DFT results

Compound	Space group	Functional	Resistivity from phonons at 300 K (in the basal plane) [μΩ cm]	Resistivity from phonons at 300 K (along c) [μΩ cm]	Electron-phonon coupling constant λ	Electrons' mean free path at 300 K [nm]
Hf1 Nb2 Pt1	P4<sub>2</sub>/mmc, #131	r2SCAN	57.05	29.32	0.421	4.508